Calculated properties

| compound | symmetry | system | theory | remark | result |
|---|---|---|---|---|---|
| orthorhombic ZnHgSe2 | Pna2_1 | temperature: 300 | PBEsol | without scattering by electrons | κ_L in the highest-conductivity direction (BTE, PBEsol, 300 K) 1.39 W/(m K); PBEsol-BTE mean phonon thermal conductivity at 300 K neglecting phonon-isotope scattering 1.29 W/(m K); PBEsol lattice thermal conductivity κ_a at T = 300 K from the Peierls–Boltzmann equation 1.22 W/(m K); κ_L along b at 300 K (BTE, PBEsol) 1.39 W/(m K); lattice thermal conductivity κ_l parallel to c at T = 300 K from Boltzmann transport calculations with the PBEsol functional 1.24 W/(m K) |
| rhombohedral PdBeO3 | R-3c | - | r2SCAN | - | total magnetic moment per atom 0.00 μB per atom |
| trigonal Y2NH2 | P-3m1 | - | r2SCAN+D4, for the best-conducting or the mean polarisation | above a zero of ε1 at 1.56 eV that is too damped to count | lowest plasmon excitation energy (polarization-averaged or polarized along the best-conducting direction) 13.84 eV |
| hexagonal Ta7GdO19 | P-6c2 | - | r2SCAN, at 300 K with vibrations | - | vibrationally corrected r²SCAN volume at 300 K 12.47 Å3/atom |
| cubic Ir7Sc4Ge6 | Im-3m | - | r2SCAN | - | heat of formation -0.93 eV/atom |
| Ca3Al2C2O2 | R-3m | - | HSE06 | - | calculated minimum direct band gap 2.89 eV; mass density 3.19 g/cc; E_hull (compound itself excluded from the hull) 4 meV per atom |
| orthorhombic Pt8Y8O27(010) surface | Pmm2 | - | r2SCAN | - | surface energy σ 1.80 J/m2 |
| Ni2Co3O9 | P-1 | gap: HSE06, wavelength: 365, period: 100, width: 30, height: 150 | Meep, on r2SCAN | - | extinction ratio of the wire grid at 365 nm 23.5 dB; pass-axis transmittance of the wire grid at 365 nm 66 % |
| hexagonal SnAlSr | P6_3mc | - | r2SCAN with the coupling to phonons | - | Sommerfeld constant γ from r2SCAN 4.41 mJ/(mol K²) |
| orthorhombic IrTeSe | Pnma | - | HSE06 | - | calculated bandgap 0.85 eV |
| cubic RhBiTe(110) surface | P2_13 | - | r2SCAN+rVV10 | - | surface energy σ 1.17 J/m2 |
| triclinic Sc6Si10O29 | P-1 | - | an optimally tuned hybrid (PBE-based) | - | calculated difference between the minimum direct gap and the fundamental gap with the optimally tuned hybrid functional 0.21 eV; optimally tuned short-range exact-exchange fraction 33.9 %; spread of the WF selected for tuning 0.92 Å² |
| TmTh2Pt2AgSn3 | P3m1 | - | HSE06 | 4f levels left out | calculated minimum direct band gap 1.10 eV; calculated band-gap energy (incl. SOC) 0.40 eV |
| InZr4N3 | P63/mmc | - | r2SCAN | - | total magnetic moment per atom 0.00 μB per atom |
| Ag3Au2Sb | P-62m | - | r2SCAN+rVV10 | - | compression modulus 112 GPa |
| orthorhombic TaSi | Cmcm | - | r2SCAN | - | atomic volume 15.1 Å3/atom |